Calculated properties

BaCaNb<sub>2</sub>O<sub>6</sub> (barium calcium niobium oxide) (No. 31)
functional: DFT-r2SCAN
calculated density: 5.78 g/cc
decomposition energy (negative if stable): 81 meV atom⁻¹
crystal binding energy relative to isolated atoms: 6.44 eV atom⁻¹
N(E<sub>F</sub>): 0.28 per eV per atom